Within DFT-PBE, Nb substituting for W in W2MoSi6 in C222 (25% Nb) is found to have a cell length a of 4.653 Å, a cell length b of 8.080 Å, a c lattice constant of 6.602 Å, an average bond length at the dopant site (10 nearest neighbors) of 2.653 Å and a lattice volume change on a per-atom basis of 1.202 %.